formula, symmetry, system, theory, remark, result
an isolated pair of neutral N and Ga atoms, -, "lowest electronic state found, head-on collision, by centre-of-mass energy", scalar-relativistic CCSD(T), not checked against measurements, distance of closest approach (at 1 eV) 1.426 Å; distance of closest approach (at 3 eV) 1.333 Å; distance of closest approach (at 10 eV) 1.183 Å; distance of closest approach (at 30 eV) 0.998 Å; distance of closest approach (at 100 eV) 0.759 Å; distance of closest approach (at 300 eV) 0.558 Å
Si-I, -, "substitutional tellurium (Te_Si), charge state +2, free-carrier scattering neglected, defect concentration 1 × 10²⁰ cm⁻³", r2SCAN + T-matrix and Boltzmann transport, this method missed its lab check on dopants that give free carriers, lattice thermal conductivity at 200 K 95.5 W/(m K); lattice thermal conductivity at 400 K 55.7 W/(m K); lattice thermal conductivity at 600 K 40.1 W/(m K)
α-cristobalite SiO2(101) with a single-silanol density of 4.9 nm⁻², -, "band of the symmetric C-H stretch of CH3 bonded to N (4 modes per cell) at the reacting site before the step O-Hf(C5H5)(NMe2)2* → O-HfH(C5H5)(NMe2)* + MeN=CH2 (earlier: HfCp(NMe2)3 binds at O-H and loses NMe2 as HNMe2), supercell cross-section 1.6 nm²", rev-vdW-DF2, -, mean length of the stretching bonds 1.109 Å
β-Si3N4(0001) with 6.0 F and 6.0 NH per nm², -, "surface F atom (bonded to Hf of the adsorbate; accepting an H bond from N; 0.6 Å above the adsorbate-free surface's top heavy atom) beside reacted Hf(OMe)4 (turned into C4H12FHfO4 (with F from the slab, on Si)), coverage 0.67 per nm²", r2SCAN on r2SCAN+rVV10 geometries, other products may be lower, "Bader charge of F (ground state) -0.76 e; Bader charge of F (with the core hole, counting its charge) 0.00 e"
MoI adsorbed on Mo(110) precovered with 14.3 Si per nm², -, 1.12 nm² cell, r2SCAN+rVV10//rev-vdW-DF2, the same calculation in rev-vdW-DF2 missed its lab check on clean surfaces; the surface itself rearranges; an adsorbed state may be short-lived, "formation energy (against Mo(s), HI(g) and H2(g)) -1.54 eV; change in adsorption energy from the clean surface (positive if weaker) 0.02 eV"
amorphous indium gallium zinc oxide with an atomic ratio of In:Ga:Zn = 2:1:1, -, "O atom (of a hydroxyl; neighbours In at 2.07 Å (which has 5 O), Zn at 2.15 Å (4 O); H at 0.976 Å; 0.98 Å from the defect) at an O vacancy holding two H (charge +2; as one H on metal and a hydroxyl; the missing O was bonded to 2 In and 2 Zn; nearest metals Zn at 1.9 Å, In at 2.2 Å, In at 2.2 Å, Zn at 2.6 Å and Zn at 3.5 Å)", DFT-r2SCAN, "not checked against measurements; a learned potential made the glass; without the cell's charged background, about 0.2 eV higher per unit of positive charge; with the core hole its sign may differ", initial-state O 1s binding-energy shift (relative to its element's mean in the defect-free film) 0.60 eV; initial-state O 1s binding-energy shift (relative to the same atom without the defect) 0.71 eV
nitrogen substituting for oxygen in amorphous InGaZnO4 generated with a cooling rate of 270 K/ps, -, "on a fourfold-coordinated O site with Zn (1.89, 1.95, 2.10 Å) and In (2.17 Å) neighbors in the pristine host", HSE06 (relaxed in HSE06), "a learned potential made the glass; not checked against measurements, and a related check on crystals missed; the RPA puts such levels lower in energy; one site in one model", transition level below conduction band (+1/-1) 1.02 eV
Cu, Fm-3m, "S-S pair (S on Cu's site), 108-site supercell, 4.45 Å apart, on lattice sites 4.37 Å apart, sharing 2 host neighbours", DFT-r2SCAN, "this method missed its lab check on indium's pairs in Cu and Ag; the interaction reaches far, so further shells and periodic images may matter", binding energy (positive if they attract) -0.087 eV
elementary step SiCl* → Cl* + Si* on the Si-terminated NiSi2(111) slab, -, -, r2SCAN+rVV10//rev-vdW-DF2, not checked against measurements, reaction energy (each species adsorbed separately) -0.58 eV
HCOOH* dissociation to COOH* and H* on the Ru(0001) surface with 1.3 preadsorbed EtCp ligands per nm², -, cell cross-section 1.59 nm^2, r2SCAN+rVV10//rev-vdW-DF2, not checked against measurements, reaction energy (each species adsorbed separately) -1.10 eV
one added water molecule (whole or as two hydroxyls) in amorphous In-Ga-Zn oxide (In:Ga:Zn = 3:1:2), -, "at a site beside a void where it rests at charge 0 as two hydroxyls, with O bonded to Ga at 2.10 Å, In at 2.31 Å, In at 2.42 Å, and O bonded to Ga at 1.93 Å, In at 2.12 Å, Zn at 2.40 Å, Fermi level at the conduction band minimum, against water vapour", DD-PBE0, "a learned potential made the glass; not checked against measurements, and a related check on crystals missed; without dispersion; one site in one model; includes a lasting rearrangement of the glass", formation energy (charge 0) -0.89 eV
"lone Cu adatom on the Al-alloyed W(110) surface, with Al in 25% of top-layer sites", -, -, r2SCAN+rVV10, the added element's arrangement is assumed, distance to the nearest Al atom (at the easiest hop's saddle) 2.37 Å; height above the clean surface's outermost atom (at the easiest hop's saddle) 1.74 Å; Bader charge (at the easiest hop's saddle) -0.45 e; magnitude of its Hirshfeld spin moment (at the easiest hop's saddle) 0.00 μB
gas-phase dissociation GaMe2(SH) → GaMe(SH) + CH3, -, -, CCSD(T)//ωB97X-D3(BJ), not checked against measurements, bond dissociation energy at 0 K 3.22 eV
diamond-cubic Ge, Fd-3m, "gallium-vacancy complex (Vac_Ge–Ga_Ge), net spin moment: 1 μB for charge -2, 0 μB for charge -3", DD-r2SCAN, depends on the cell's size; such values missed their lab check, vertical emission energy if radiative (electron capture at charge -2) 0.07 eV; vertical photoionization energy (electron release from charge -3) 0.18 eV; vertical emission energy if radiative (hole capture at charge -3) 0.52 eV; vertical photoionization energy (hole release from charge -2) 0.63 eV
CNH adsorbed on Si/Ti-terminated C54-TiSi2(131) (axes a < b < c), -, -, r2SCAN+rVV10//rev-vdW-DF2, the same calculation in rev-vdW-DF2 missed its lab check, "formation energy (against CH4(g), NH3(g) and H2(g)) 1.51 eV"
CoF2⁻ formation through loss of neutral OH in DEA to gaseous CoF2(OH), -, -, B2GP-PLYP-D3(BJ)//ωB97X-D3(BJ), not checked against measurements; spin-contaminated, thermochemical threshold energy at 0 K 0.22 eV
amorphous HfO2 with 5.0 oxygen atoms per nm² of its clean surface exchanged for fluorine at 2 F per O, -, 1.20 nm^2 surface supercell, r2SCAN+rVV10, "a rebuilt layer, which a real surface needn't reach; one patch of a glass that a learned potential made", number of broken back bonds in the cell 1
clean TiN(100), -, "reaction BuSH → SH* + C4H9* (BuSH = butanethiol), simulation cell cross-section 1.16 nm²", optB88-vdW//r2SCAN+rVV10, r2SCAN+rVV10 missed its lab check on barriers, activation barrier (from the adsorbed state) 0.97 eV; transition-state energy (relative to the separated reactants) -0.10 eV
alpha-Al2O3, -, "hydrogen at an interstitial site neighboring chlorine on the oxygen site (H_i–Cl_O), charge +2, C1 symmetry, local vibrational mode: the 2nd highest of 3, a bend or wag of H across its bond to O", HSE06 at r2SCAN's lattice, -, harmonic wavenumber 1265 cm-1
Al(hfac) adsorbed on Rh(111), -, hfac: hexafluoroacetylacetonate, RPBE//rev-vdW-DF2, the same calculation in rev-vdW-DF2 missed its lab check, "formation energy (against Al(s), H2O(g), CH4(g), HF(g) and H2(g)) 9.78 eV"
adlayer of Me-amd on Al-terminated θ-CuAl2(001), -, "1.83 nm² cell, Me-amd: N,N'-dimethylacetamidinate", rev-vdW-DF2, "the surface itself rearranges; a forced packing, past saturation", work function (4.4 per nm²) 1.83 eV; mean Bader charge per adsorbate (4.4 per nm²) -1.00 e
gas-phase abstraction reaction of AlF3 with SiCl3 to give AlF2 and SiCl3F, -, -, transition-state theory with Eckart tunneling on CCSD(T)//ωB97X-D3(BJ), this method's rates of abstraction were about tenfold off measurements; a lower saddle may exist, "log10 of the rate constant in cm³ molecule⁻¹ s⁻¹ (100 °C, high-pressure limit) -18.6; log10 of the rate constant in cm³ molecule⁻¹ s⁻¹ (200 °C, high-pressure limit) -17.7; log10 of the rate constant in cm³ molecule⁻¹ s⁻¹ (300 °C, high-pressure limit) -17.2; log10 of the rate constant in cm³ molecule⁻¹ s⁻¹ (400 °C, high-pressure limit) -16.7"
substitutional F on the O site in amorphous In-Zn-O (In:Zn = 1:5), -, "in place of an O atom that was bonded to four Zn atoms at 1.96, 1.99, 2.01 and 2.09 Å", DFT-r2SCAN, a learned potential made the glass; not checked against measurements; one site in one model; in a larger cell the conduction band may take its electrons; includes a lasting rearrangement of the glass, transition level below conduction band (+1/-1) -1.17 eV
CSi, P63mc, "substitutional B on the Si site at the C core of the basal 90° Shockley partial dislocation, 4H polytype, Burgers vector 1/3⟨1-100⟩, line along ⟨11-20⟩, glide plane (0001), core structure: glide set, with the double-period reconstruction, one defect per 12.3 Å of line", dielectric-dependent r2SCAN hybrid on r2SCAN geometries, the same calculation in r2SCAN missed its lab check in Si, "binding energy to the dislocation (positive if they attract, charge -1) 0.47 eV"